Simulation summary

(1 1 0) NaCl-type lithium hydride surface, thickness t = 8.5 Å / DFT (LDA) (remark: doubtful: it includes the strain energy of another functional's geometry) / surface energy per unit area 0.87 J/m2
InGaS3 (R32), (10-10) surface, 5.6 Å film / PBE+D4 (remark: doubtful: it includes the strain energy of another functional's geometry) / surface energy per unit area 0.34 J/m2
3R-molybdenum disulfide (R3m, No. 160) / DFT (LDA) / computed energy gap 0.73 eV
InGaAlAs3 (Imm2), neutral Li interstitial, 30-atom cell / vdW-DF-cx / computed widest band gap in the vicinity of the Fermi level 0.470 eV / computed HOMO-LUMO energy gap ΔE_HL 0.000 eV
ordered Si₀.₅Sn₀.₅ (R3m, No. 160), As atom occupying a Sn lattice site (next to 4 Sn), on 1 of 16 sublattice sites / DFT (r2SCAN) (remark: doubtful: it includes the strain energy of another functional's geometry) / ΔE_sub -0.19 eV
CaSb2 (P21/m), (010) surface, 8.6 Å film / WC (remark: doubtful) / E_vac − E_F 3.55 eV
ordered Sc₀.₅Al₀.₅N (P3m1, No. 156), O atom occupying a N lattice site (site 2 of 6), on 1 of 18 sublattice sites / hybrid DFT (HSE06) / computed widest band gap in the vicinity of the Fermi level 4.129 eV / computed HOMO-LUMO energy gap ΔE_HL 0.000 eV / total spin moment per cell 1 μ_B / maximum spin magnetic moment on a single atom 0.115 μ_B
(1 1 0) TiNbSi₄ surface (F222, No. 22), thickness t = 6.2 Å / DFT (PBEsol) / nearest-neighbor distance averaged over all atoms 2.440 Å / z_max − z_min of the slab's atomic positions 5.553 Å / smallest interatomic separation 2.368 Å
Ba₂SnPbHf₄O₁₂ (Pmm2, No. 25) / AM05 / cell volume per atom 14.2 Å³ per atom
NaSi₂N₃ (Cmc2₁, No. 36), Cd atom occupying a Na lattice site, 25% Cd substitution / mBJ (remark: doubtful: the moment doesn't fit the electron count, so bands are partly filled on this k-mesh) / total spin moment per cell 0.526 μ_B / maximum spin magnetic moment on a single atom 0.191 μ_B
Sn3Ge3N8 (Pm), Al substituting for Sn (site 2 of 3), 1 in 6 / DFT (LDA) / lattice parameter a 8.299 Å / b-axis lattice constant 3.195 Å / cell length c 8.410 Å / avg. dopant–NN distance (4 neighbors) 1.848 Å / volume change per atom -2.009 %
ordered Sn₀.₅Ge₀.₅Bi₂Te₄ (C2/m, No. 12), two-dimensional structure, thickness of 2 layers / DFT (LDA) / E_vac − E_CBM 4.64 eV
Hf₂TiS₆ (P1̄, No. 2) / DFT (LDA) / computed HOMO-LUMO energy gap ΔE_HL 0.188 eV
(112̄0) Ga₄C₃ surface (R3̄m, No. 166), thickness t = 8.4 Å / DFT (PBEsol) / surface energy per unit area 1.51 J/m2
(1 1 1) MoCo₃ surface (Pm3̄m, No. 221), thickness t = 4.1 Å / DFT (PBEsol) / net spin moment 0.52 μB per atom
Cd10Hg2SeSTe10 (P1) / SevenNet-0 (machine-learned potential) / formation energy -0.45 eV atom⁻¹
Ge2Sb2Te5 (Cm), (010) surface, 12.0 Å film / PET-OMat-S (machine-learned potential) / surface energy per unit area 0.07 J/m2
vacancy-ordered double perovskite cesium hexachloroplumbate(IV), (1 1 1) slab, thickness t = 12.5 Å / r²SCAN+D3(BJ) (remark: doubtful: it includes the strain energy of another functional's geometry) / surface energy per unit area 0.13 J/m2
(1 1 1) fluorite-type strontium fluoride surface, thickness t = 6.7 Å / DFT (PBEsol) / surface energy per unit area 0.37 J/m2; vs measured: surface energy 0.356 J/m² (single crystal, (111) face, cleavage)
(1 1 0) cubic cesium iodide surface, thickness t = 16.5 Å / PBE+D3(BJ) (remark: doubtful: it includes the strain energy of another functional's geometry) / surface energy per unit area 0.20 J/m2
(1 1 0) CoNiSi₂ surface (Pmm2, No. 25), thickness t = 4.3 Å / DFT (PBE) / E_vac − E_F 4.77 eV
zinc-blende AlAs (F-43m) / GFN1-xTB (tight binding) / frequency of the highest optical mode at Γ in the computed cell 352.9 cm^-1
ordered Sn₀.₅Si₀.₅STe (Pm, No. 6), two-dimensional structure, thickness of 2 layers / r²SCAN+rVV10 (remark: doubtful) / E_vac − E_F 5.26 eV
KF (Fm-3m), (001) surface, 10.6 Å film / SCAN / E_vac − E_CBM 0.34 eV